Calculated properties

PET-MAD-S 1.6 (machine-learned potential) predicts that Al$_{2}$W$_{5}$C$_{3}$ (R$\bar{3}$m, no. 166) (biaxial ε$_{∥}$ = -1.5%, (11$\bar{2}$0) plane) has a mean atomic volume of 12.5 A^3/atom.